Computed values

| compound | space group | case | method | result |
|---|---|---|---|---|
| Zr6ON | R32, No. 155 | neutral vacancy on the O sublattice, O-rich | DFT-r2SCAN | unrelaxed formation energy E_f 6.31 eV; change in total magnetic moment 0.0 Bohr magnetons |
| CuNb2S4 | P3m1 | - | r2SCAN+rVV10 | enthalpy of formation -1.1 eV per atom |